Calculated properties

With r²SCAN+U, we obtain for MnFeTi(PO4)3 in R3c an average Mn vibrational frequency ω$_{av}$ of 158 cm-1, an average Fe vibrational frequency ω$_{av}$ of 264 cm-1, an average Ti vibrational frequency ω$_{av}$ of 332 cm-1, an average P vibrational frequency ω$_{av}$ of 644 cm-1 and an average O vibrational frequency ω$_{av}$ of 506 cm-1. With DFT-r2SCAN, we obtain for CdZn3O4 in Pmn21 an elastic stiffness constant C$_{11}$ of 185 GPa, an elastic stiffness constant C$_{12}$ of 122 GPa, an elastic stiffness constant C$_{13}$ of 110 GPa, an elastic stiffness constant C$_{22}$ of 184 GPa, an elastic stiffness constant C$_{23}$ of 109 GPa and an elastic stiffness constant C$_{33}$ of 192 GPa.